First-principles data

RbKCd2Cl6 (P4/mmm)
functional: PBE+D3
remark: doubtful: it includes the strain energy of another functional's geometry
RbCdCl<sub>3</sub>–KCdCl<sub>3</sub> mixing energy (Pm-3m endmembers as reference): -0.065 meV per atom